DFT results

Task: estimate the MACE-MPA-0 (machine-learned potential) result for TiMo5(100) surface (P2/m, no. 10) (8.3 Å film).
Answer: surface energy per unit area 3.31 J m⁻²

Q: What does LDA give for AlBAs2(11-20) surface (R3m, no. 160) (12.8 Å film)?
A: The E_vac − E_VBM is 4.91 eV.

Task: estimate the WC result for Pd3Au2Ag (Amm2, no. 38).
Answer: near-Fermi-level density of states (DOS, window half-width ≈ 0.4 eV) 0.597 states/eV per atom

Q: What does GGA-PBE give for a slab cut parallel to the (11-20) plane of Cd2PCl (about 9 Å thick (on the ordered crystal's own axes))?
A: The electron affinity (EA) is 4.36 eV.